When magnesium replacing aluminum (Mg(Al)) in Al8SbAs7 in F-43m (an ordered alloy, on the 16e site with 3 As + 1 Sb neighbours at a mean 2.49 Å) is calculated with HSE06, the distance between Mg and its nearest neighbor As in the 0 charge state is 2.53 Å, the displacement of Mg from the lattice site in charge state 0 is 0.12 Å, the distance between Mg and its nearest neighbor As in the -1 charge state is 2.54 Å and the displacement of Mg from the lattice site in charge state -1 is 0.10 Å.